Computed values

Within DFT-r2SCAN, chalcopyrite CuInSe<sub>2</sub> (space group I-42d, #122) is found to have a wavelength of the reflectance dip of 400 nm and a reflectance at the local minimum of the reflection spectrum of 23 %.